Relaxed structures from a DFT study of C substituting for Si at the coincidence interface of tetragonal WSi2(110) with Si-terminated 3C-SiC(111)

They can include metastable forms and reference structures, such as a clean host or a free molecule. Learned potentials proposed many of the starting structures, and made any amorphous part.

A slab (C37Si83W24, net moment 3.9 μB), relaxed in r2SCAN with the first 30 atoms held:
144
Lattice="9.0288 0 0 4.4595 7.8506 0 0 0 34.72" pbc="T T F"
Si 7.448 2.585 14.011
Si 13.433 7.814 14.011
Si 4.469 2.589 14.061
Si 10.497 2.604 14.068
Si 5.922 5.197 14.061
Si 11.966 5.221 14.061
Si 8.931 5.202 14.188
Si 7.412 7.81 14.188
Si 10.431 7.822 14.177
C 8.975 1.719 14.557
C 4.418 4.321 14.622
C 2.96 1.752 14.811
C 5.986 1.759 14.758
C 7.391 4.272 14.752
C 10.493 4.323 14.811
C 5.844 6.931 14.752
C 8.92 6.942 14.765
C 11.994 6.95 14.758
Si 8.912 1.682 16.43
Si 4.374 4.296 16.503
Si 4.36 1.635 16.777
W 6.633 2.964 16.818
Si 11.082 5.598 16.777
W 4.332 6.918 16.818
Si 2.108 0.339 16.876
Si 6.671 0.378 16.922
W 2.113 2.98 16.853
Si 8.843 4.28 16.876
Si 6.616 5.601 16.881
W 8.863 6.908 16.993
C 5.938 6.957 5.693
Si 4.474 2.584 6.431
Si 7.459 2.588 6.446
Si 10.484 2.618 6.44
Si 8.977 5.202 6.445
Si 11.945 5.199 6.431
Si 10.443 7.842 6.439
Si 5.95 5.277 6.588
Si 4.483 7.795 6.597
Si 7.384 7.799 6.594
C 4.446 4.351 7.048
C 2.95 1.713 7.07
C 5.967 1.72 7.104
C 8.994 1.712 7.067
C 10.465 4.34 7.118
C 7.455 4.354 7.07
C 8.931 6.947 7.073
C 11.963 6.944 7.061
C 5.936 6.954 7.399
Si 2.958 1.715 9.016
Si 5.961 1.716 9.008
Si 8.981 1.716 9.015
Si 4.443 4.339 8.993
Si 7.455 4.344 9.019
Si 10.463 4.34 9.01
Si 11.947 6.946 9.011
Si 8.936 6.95 9.023
Si 5.935 6.952 9.2
C 4.462 0.838 9.649
C 7.471 0.839 9.619
C 2.948 3.463 9.615
C 5.945 3.465 9.615
C 8.962 3.463 9.626
C 10.442 6.082 9.644
C 1.46 0.866 9.685
C 4.409 6.061 9.667
C 7.46 6.07 9.707
Si 7.464 0.838 11.532
Si 2.947 3.464 11.533
Si 5.946 3.461 11.525
Si 8.962 3.463 11.548
Si 4.459 0.829 11.58
Si 1.458 0.86 11.579
Si 4.412 6.068 11.556
Si 7.454 6.075 11.613
Si 10.431 6.083 11.579
C 7.451 2.585 12.117
C 13.435 7.816 12.127
C 4.448 2.577 12.157
C 10.482 2.606 12.165
C 5.933 5.201 12.164
C 8.948 5.184 12.238
C 11.936 5.203 12.168
C 7.407 7.827 12.238
C 10.436 7.824 12.219
Si 10.023 2.329 19.029
Si 3.219 3.623 19.025
W 3.251 1.012 19.132
W 7.766 1.015 19.142
Si 5.498 2.341 19.061
Si 7.738 3.603 19.081
W 5.476 4.937 19.116
W 9.992 4.941 19.132
Si 7.724 6.246 19.142
Si 12.259 6.239 19.061
Si 5.434 7.563 19.081
Si 9.982 7.56 19.142
Si 2.129 0.365 21.361
Si 6.654 0.368 21.362
Si 4.364 1.665 21.365
Si 8.885 1.666 21.369
W 2.106 2.976 21.37
W 6.618 2.974 21.378
Si 4.355 4.285 21.355
Si 8.876 4.285 21.361
Si 6.586 5.583 21.359
Si 11.111 5.586 21.364
W 4.333 6.9 21.378
W 8.85 6.901 21.397
W 3.249 1.006 23.632
W 7.768 1.016 23.645
Si 5.497 2.321 23.637
Si 10.015 2.324 23.634
Si 3.22 3.624 23.644
Si 7.745 3.629 23.642
W 5.478 4.938 23.622
W 9.987 4.943 23.632
Si 7.726 6.247 23.644
Si 12.24 6.247 23.637
Si 5.459 7.556 23.642
Si 9.973 7.555 23.651
W 2.128 2.989 25.836
Si 6.653 0.367 25.944
Si 4.36 1.661 25.936
W 6.613 2.979 25.871
Si 4.345 4.279 25.906
Si 6.603 5.594 25.907
Si 11.105 5.585 25.936
W 4.335 6.893 25.871
W 8.849 6.901 25.886
Si 2.107 0.391 25.96
Si 8.899 1.675 25.967
Si 8.887 4.253 25.96
W 5.456 4.925 28.016
W 3.236 0.995 28.085
W 7.773 1.019 28.078
W 9.97 4.937 28.085
Si 5.507 2.363 28.192
Si 3.178 3.6 28.188
Si 7.672 3.642 28.225
Si 7.703 6.234 28.188
Si 12.281 6.236 28.192
Si 5.435 7.486 28.224
Si 9.95 7.542 28.182
